Computed values

HSE06 run on Sr₂Ce₂O₅ (Cmcm, no. 63) finished: calculated VBM–CBM gap = 2.07 eV
r2SCANh run on Mg2RuCl6 (C2/m) finished: calculated VBM–CBM gap = 3.25 eV